DFT results

compound & system & theory & remark & result \\
\hline
amorphous SiO2 with 4.1 OH per nm² & reaction O-SiH2(NEt2)* + H2O → O-SiH2(OH)* + HNEt2 (co-reactant's ligand exchange; following O-H* + SiH2(NEt2)2 → O-SiH2(NEt2)* + HNEt2; the grafted Si is bonded to one O of the surface), 1.45 nm² cell & rev-vdW-DF2//r2SCAN+rVV10 & not checked against measurements; one patch of a glass that a learned potential made & adsorption energy prior to reaction, negative for binding -0.39 eV; reaction energy with both reactants and products at infinite separation -0.23 eV \\
HfO$_2$($\bar{1}$11) (monoclinic phase, bare surface) & ligand transfer O* + PCl3 → O-PCl2* + Cl*, which hands Cl to a top Hf atom (originally bonded to 6 O), lateral cell area of 1.31 nm² & r2SCAN+rVV10 & not checked against measurements & pre-reaction adsorption energy, negative for a bound state -1.12 eV \\
hydroxylated (0001) surface of α-Al$_2$O$_3$ with a bridging OH density of 15.3 nm⁻² & reaction O-H* + SiH2Cl2 → O-SiH2Cl* + HCl (first ligand exchange), 1.37 nm² slab cell & RPBE//r2SCAN+rVV10 & not checked against measurements & adsorption energy prior to reaction, negative for binding 0.47 eV; reaction energy with both reactants and products at infinite separation 0.80 eV; best-site reaction energy including product desorption, from separated reactants to separated products (best of the sites found) 0.22 eV; reaction energy excluding product desorption (separated reactants to adsorbed products) 0.92 eV; energy cost of desorbing the gaseous product from the surface -0.12 eV \\
Si(100)-(2×1), with one Br on each dimer atom & etch step (*Si)2(*SiBr)SiBr + H2O(g) → (*Si)2SiBr(OH) + *SiHBr (H2O breaking the Si-Si dimer bond), 1.18 nm² cell & RPBE//r2SCAN+rVV10 & not checked against measurements & pre-reaction adsorption energy (negative = favorable) 0.03 eV; ΔE$_{rxn}$ from isolated reactants to product 1.06 eV \\
H-terminated Ge(100)-(2×1) (one H per dimer atom) & etch step (*Ge)2(*GeH)GeH + HF(g) → (*Ge)(*GeH)GeHF + *GeH (HF breaking the Ge-Ge back bond), periodic slab with a lateral area of 1.28 nm² & RPBE//r2SCAN+rVV10 & not checked against measurements & pre-reaction adsorption energy (negative = favorable) 0.02 eV; ΔE$_{rxn}$ from isolated reactants to product 0.66 eV \\
clean α-MoO$_3$(010) & ligand transfer O* + SF4 → O-SF3* + F*, which hands F to a top Mo atom (originally bonded to 6 O), lateral cell area of 1.29 nm² & HSE06-D3(BJ)//r2SCAN+rVV10 & not checked against measurements; the slab may be too thin & pre-reaction adsorption energy, negative for a bound state -0.26 eV; reaction energy referenced to the separated reactants 0.57 eV; ΔE$_{rxn}$ (separated reactants → product, most favourable site found) 0.27 eV \\
pristine GaN(10$\bar{1}$0) & etch step NF3(g) → 3 F (each on 1 Ga) + N (on 1 N), which frees N2 (NF3 breaking its N-F bond), periodic slab with a lateral area of 0.99 nm² & HSE06-D3(BJ)//r2SCAN+rVV10 & not checked against measurements & pre-reaction adsorption energy (negative = favorable) -0.32 eV; ΔE$_{rxn}$ from isolated reactants to product -8.06 eV \\
clean Si(001)-2×1, with one P atom just under the site & reaction PH3(g) → PH2* + H* (dissociative adsorption) at the two atoms of one dimer (bare Si and bare Si), 2.36 nm² cell & HSE06-D3(BJ)//r2SCAN+rVV10 & not checked against measurements; its electronic state is in doubt; the adsorbed state is at another site & adsorption energy prior to reaction, negative for binding -1.42 eV \\